Compound & Symmetry & Case & Theory & Remark & Result \\
\hline
F-terminated Si(100)-(2×1) (one F per dimer atom) & - & one impact of a neutral 15 eV Ar atom, normal incidence (polar angle 0°), aim point 0.1 Å from the centre of the widest inter-atomic gap at the top, impact parameters 1.89 Å to Si 1.2 Å below the top and 0.15 Å to Si 2.5 Å below the top, slab temperature 0 K & r²SCAN & not checked against measurements; one trajectory, not a mean & post-impact energy of the relaxed slab and all species leaving it, kinetic energy excluded, with respect to the original slab and the isolated projectile 5.70 eV \\
ferroelectric LiTaO3 & R3c & interstitial Fe & DD-RSH-CAM & a lower state may be missing; less sure for a partly filled d or f shell; the guest may have taken a host atom's site; this method missed its lab check & (3+/5+) transition level above the valence band 1.04 eV; (3+/5+) transition level below the conduction band 5.51 eV; (2+/3+) triple donor level above the valence band 4.24 eV; (2+/3+) triple donor level below the conduction band 2.30 eV; (+/2+) double donor level above the valence band 5.96 eV; (+/2+) double donor level below the conduction band 0.58 eV \\
2H-WSe2 & - & Ti_W, spin-polarized, total moment 0 μB at charge state 0 and 1 μB at charge state -1 & r²SCAN & the spin is unsure; such energies were too low in their lab check & E_em for electron capture at q = 0 (vertical, if radiative) 0.95 eV; vertical defect-to-conduction-band transition energy, initial charge -1 0.97 eV; vertical emission energy for radiative hole capture at charge state -1 0.11 eV; vertical photoionisation energy for hole release from charge state 0 0.12 eV \\
an intermediate of the gas-phase ligand exchange RhCl(PF3)2 + Al(C2H5)3 → Rh(C2H5)(PF3)2 + Al(C2H5)2Cl & - & singlet, with both the old and the new bonds & ωB97X-D3(BJ) & - & Al–Cl distance (bond formed in the reaction) 2.26 Å; MBO(Al–Cl) for the bond formed during the reaction 0.64 \\